Computed values

reaction Zn(C2H5)2* → Zn(C2H5)* + C2H5* on Mo(110) precovered with 2.3 (Cp) per nm², surface cell area 1.75 nm² / optB88-vdW//rev-vdW-DF2 (remark: the same calculation in rev-vdW-DF2 missed its lab check on clean surfaces' barriers; no saddle was found on the path; the clean surface's cell may differ in width) / E_top − E_top(clean surface) for the proposed reaction path, both vs. gas phase 0.19 eV
the reaction SiCl4* → SiCl3* + Cl* on Si-terminated Mo3Si(110) precovered with 14.8 F per nm², 1.35 nm² cell / r²SCAN+rVV10//rev-vdW-DF2 (remark: the same calculation in rev-vdW-DF2 missed its lab check on clean surfaces' barriers; the layer has a lower arrangement that the search missed; the barrier may be too high, as the path starts above the reactants' lowest state; the surface itself rearranges; the layer rearranges into a higher form than its reference, and a lower one may exist; may include a further rebuilding of the surface; no saddle was found on the path; the clean surface's value is doubtful) / E_top − E_top(clean surface) for the proposed reaction path, both vs. gas phase 1.80 eV